Calculated properties

crystal & system & method & remark & ¹⁷O quadrupole coupling constant (C_Q) [MHz] \\
\hline
low-density amorphous structure of InGaZnO4 at 5.53 grams per cubic centimetre & O atom (bonded to 1 In, 1 Ga and 1 Zn at 1.88 to 2.05 Å), defect-free, quenched sample 7 & LAK on r2SCAN geometries & such values missed their lab check; a learned potential made the glass; the sign means little, as η is near 1 & -4.38 \\